1. hafnium indium carbide MAX phase: DFT (PBEsol) lowest zone-centre optic mode frequency (negative when imaginary) 47.20 cm⁻¹